{"formula": "MnHfAs₂", "sg": "P-3m1", "case": "neutral hafnium vacancy defect (VHf), 32-atom cell, from the pure elements", "xc": "r2SCAN+rVV10", "remark": "doubtful: it includes the strain energy of another functional's geometry", "formation enthalpy [eV]": 2.63}
{"formula": "PtPdSi", "sg": "Pnma", "case": "neutral Pd-on-Pt antisite, 24-atom cell, from the pure elements", "xc": "r²SCAN", "formation enthalpy [eV]": 0.17}
{"formula": "HfTa₃C₂", "sg": "P6₃/mmc", "case": "neutral oxygen interstitial (Oᵢ), 48-atom cell, from the pure elements", "xc": "SevenNet-l3i5 (machine-learned potential)", "formation enthalpy [eV]": -3.78}
{"formula": "TlO₃Cl", "sg": "R3m", "case": "neutral antisite chlorine on the thallium sublattice (ClTl), 35-atom cell, from the pure elements", "xc": "r²SCAN", "formation enthalpy [eV]": 4.23}
{"formula": "WAl₃", "sg": "Pmm2", "case": "neutral antisite tungsten on the aluminum sublattice (WAl) (site 2 of 3), 32-atom cell, W-rich", "xc": "PET-MAD-S 1.6 (machine-learned potential)", "formation enthalpy [eV]": 0.16}
{"formula": "Zr₃Co₂Au", "sg": "P4/mmm", "case": "neutral zirconium vacancy defect (VZr) (13-fold site), 24-atom cell, from the pure elements", "xc": "GGA-PBEsol", "formation enthalpy [eV]": 2.20}
{"formula": "Ga₅N₄P", "sg": "R3m", "case": "neutral gallium vacancy defect (VGa) (site 2 of 5), 30-atom cell, from the pure elements", "xc": "r2SCAN+D4+SOC", "formation enthalpy [eV]": 6.37}
{"formula": "Ba₃LaFe₂O₉", "sg": "P-3m1", "case": "neutral barium vacancy defect (VBa) (9-fold site), 30-atom cell, from the pure elements", "xc": "r²SCAN", "remark": "doubtful", "formation enthalpy [eV]": 7.98}
{"formula": "NbAuAl", "sg": "P-6m2", "case": "neutral niobium vacancy defect (VNb), 36-atom cell, from the pure elements", "xc": "HSE", "remark": "doubtful: it includes the strain energy of another functional's geometry", "formation enthalpy [eV]": 1.11}
{"formula": "K₅AuO₂Te", "sg": "P4/mmm", "case": "neutral potassium vacancy defect (VK) (10-fold site), 36-atom cell, from the pure elements", "xc": "r²SCAN", "formation enthalpy [eV]": 2.50}
{"formula": "Mg8LaAg4", "sg": "I4/mmm", "case": "neutral Mg vacancy (14-fold site), 52-atom cell, from the pure elements", "xc": "GGA-PBEsol", "formation enthalpy [eV]": 1.24}
{"formula": "WPt₆Zn", "sg": "P4/mmm", "case": "neutral helium interstitial (Heᵢ), 32-atom cell, from the pure elements", "xc": "LDA", "remark": "doubtful: it includes the strain energy of another functional's geometry", "formation enthalpy [eV]": 3.82}
{"formula": "La8P3NTe4", "sg": "R-3m", "case": "neutral P-on-Te antisite (site 2 of 2), 32-atom cell, from the pure elements", "xc": "PET-OMat-S (machine-learned potential)", "formation enthalpy [eV]": 0.33}
{"formula": "Ta₆GaSb", "sg": "Pm-3", "case": "neutral tantalum vacancy defect (VTa), 32-atom cell, from the pure elements", "xc": "r2SCAN+SOC", "remark": "doubtful: it includes the strain energy of another functional's geometry", "formation enthalpy [eV]": 2.09}
{"formula": "In₂Al₂N₃Sb", "sg": "Pm", "case": "neutral indium vacancy defect (VIn) (site 2 of 4), 32-atom cell, from the pure elements", "xc": "LDA", "remark": "doubtful: it includes the strain energy of another functional's geometry", "formation enthalpy [eV]": 1.41}
{"formula": "Zr5Ag", "sg": "P4/mmm", "case": "neutral H interstitial, 24-atom cell, Ag-rich", "xc": "HSE", "remark": "doubtful: it includes the strain energy of another functional's geometry", "formation enthalpy [eV]": -0.86}
{"formula": "Au₂Cu₂Sn", "sg": "I4mm", "case": "neutral copper vacancy defect (VCu) (9-fold site), 25-atom cell, from the pure elements", "xc": "r²SCAN", "formation enthalpy [eV]": -0.14}
{"formula": "WMo₁₄Al", "sg": "P4/mmm", "case": "neutral molybdenum vacancy defect (VMo) (site 2 of 5), 32-atom cell, from the pure elements", "xc": "r2SCAN+SOC", "formation enthalpy [eV]": 3.55}
{"formula": "Ca₂Pt₄NiGe₃", "sg": "P-4m2", "case": "neutral hydrogen interstitial (Hᵢ), 30-atom cell, from the pure elements", "xc": "optB88-vdW", "remark": "doubtful: it includes the strain energy of another functional's geometry", "formation enthalpy [eV]": 0.07}
{"formula": "Na3Ca2BiO6", "sg": "Fddd", "case": "neutral Ca vacancy, 24-atom cell, from the pure elements", "xc": "PET-OMat-S (machine-learned potential)", "formation enthalpy [eV]": 8.96}
{"formula": "TiV₃O₈", "sg": "Pm", "case": "neutral vanadium vacancy defect (Va_V) (site 1 of 3), 24-atom cell, from the pure elements", "xc": "GGA-PBEsol", "formation enthalpy [eV]": 3.98}
{"formula": "ordered In₀.₂₅Ga₀.₅Al₀.₂₅Se", "sg": "P3m1", "case": "neutral gallium vacancy defect (VGa) (site 4 of 4), 48-atom cell, from the pure elements", "xc": "PBEsol+D3", "remark": "doubtful: it includes the strain energy of another functional's geometry", "formation enthalpy [eV]": 2.54}
{"formula": "HfTi₂C₂N", "sg": "P3m1", "case": "neutral antisite nitrogen on the carbon sublattice (NC) (next to 6 Ti), 54-atom cell, from the pure elements", "xc": "r²SCAN", "formation enthalpy [eV]": -1.70}
{"formula": "I", "sg": "C2", "case": "neutral I vacancy (site 1 of 4), 24-atom cell, from the pure elements", "xc": "r2SCAN+D3(BJ)", "formation enthalpy [eV]": 1.33}